Simulation summary

Task: estimate the DFT-r2SCAN result for Cd5Se7Zn2 (space group R3m).
Answer: hole mass (harmonic mean over directions) 0.279 m_e

Q: What does PBEsol+D3(BJ) give for Br2H2Si (space group C2/c) (at 2 GPa) (remark: doubtful: it relaxed to a cell whose proportions differ from the given one's by over 8%)?
A: The hole mass (harmonic mean over directions) is 1.371 m_e.

Q: What does GLLB-SC give for BePbSe3Zn (space group P3m1)?
A: The hole mass (harmonic mean over directions) is 0.457 m_e.

Q: What does LAK give for ZnSe (zinc selenide) (space group R-3m)?
A: The hole mass (harmonic mean over directions) is 0.646 m_e.
As measured, ZnSe (zincblende, F-43m) has a hole mass of 0.6 m_e (300 K).

Q: What does WC give for Na2O (sodium oxide) (space group P4_2/mnm) (remark: doubtful)?
A: The hole mass (harmonic mean over directions) is 1.758 m_e.

Q: What does MS2 give for F6InRh (space group R-3)?
A: The hole mass (harmonic mean over directions) is 5.192 m_e.

Q: What does DFT-r2SCAN give for AlCoMnTa (space group F-43m)?
A: The hole mass (harmonic mean over directions) is 0.673 m_e.

Task: estimate the DFT (LDA) result for Cl10H6Pb4Si4 (space group P-1) (remark: doubtful).
Answer: hole mass (harmonic mean over directions) 4.655 m_e

Q: What does r²SCAN+rVV10 give for C10H14N4NiO10 (space group P-1) (at 2 GPa) (remark: doubtful)?
A: The hole mass (harmonic mean over directions) is 6.004 m_e.

Task: estimate the DFT-PBEsol result for O2RbYb (space group R-3m) (remark: doubtful).
Answer: hole mass (harmonic mean over directions) 0.906 m_e

Q: What does DFT (LDA) give for CaAt2 (calcium astatide) (space group P-3m1) (+1% biaxial strain in the (0001) plane)?
A: The hole mass (harmonic mean over directions) is 0.560 m_e.

Q: What does SG4 give for F4HLi5 (space group R-3m) (+4.5% biaxial strain in the (0001) plane)?
A: The hole mass (harmonic mean over directions) is 1.602 m_e, the energy relative to the unstrained cell is 12.51 meV/atom and the mean in-plane stress, positive in tension is 5.821 GPa.

Task: estimate the rVV10 result for ScOBr (space group Pmmn) (remark: doubtful).
Answer: hole mass (harmonic mean over directions) 1.589 m_e

Q: What does DFT-r2SCAN give for Ba3C3N3Rh (space group P6_3/m) (+1.6% uniaxial strain along [11-20])?
A: The hole mass (harmonic mean over directions) is 1.456 m_e, the energy relative to the unstrained cell is 0.993 meV/atom and the uniaxial stress, positive in tension is 1.024 GPa.

Task: estimate the r²SCAN+D4 result for C5H8N4O4 (space group Cc) (at 6 GPa).
Answer: hole mass (harmonic mean over directions) 2.310 m_e

Q: What does DFT-PBEsol give for CdCs2HSb (space group P2_1/m) (on the lattice of Cs2CdAsH)?
A: The hole mass (harmonic mean over directions) is 0.323 m_e and the median energy of the optical transitions is 3.438 eV.